Crystal; Space group; Case; Method; Result
orthorhombic TaMoB2; Amm2; -; r2SCAN meta-GGA; net magnetization 0.00 μB/atom
V3W; Fm-3m; (331) surface; r2SCAN meta-GGA; E_surf 2.87 J/m^2
sulvanite-type Cu3TaTe4; -; temperature: 300; derived from AMSET without the carriers' screening of phonons (r²SCAN's bands fitted to HSE06's, with spin-orbit coupling), and from the phonons' Boltzmann equation (r²SCAN); maximum n-type thermoelectric figure of merit at 900 K (κ_L scaled from 300 K) 1.60
rhombohedral BaLa2Si2S2; R-3m; -; r2SCAN meta-GGA; ΔH_f -1.70 eV atom⁻¹
Sr2Y4Cu2Fe2O13; C2/c; -; r²SCAN+U; "largest atomic magnetic moment 3.67 μ_B; saturation magnetization 0.00 T; FM stabilisation energy against the most favourable competing order -9 meV per magnetic atom"
HfTaO3N; Cm; -; r2SCAN meta-GGA; net magnetization 0.00 μB/atom
rhombohedral GdLu3O6; R3; -; HSE06 hybrid DFT; computed bandgap energy 5.75 eV
orthorhombic C8H8Br; C222; -; r²SCAN+rVV10; ΔH_f 0.04 eV atom⁻¹
Be2TeSe; Pna21; -; r²SCAN+rVV10; "modulus of rigidity (G) 49 GPa; Young's modulus E 119 GPa"
orthorhombic Ca3Ta2Nb4O12; Pmm2; -; r2SCAN meta-GGA; average volume per atom 12.6 Å^3/atom
rhombohedral TlLaS2; R-3m; -; r²SCAN+rVV10; average volume per atom 28.9 Å^3/atom
tetragonal InGa3Al2; P4/mmm; -; GGA-PBEsol; "modulus of rigidity (G) 5 GPa; Young's modulus E 14 GPa"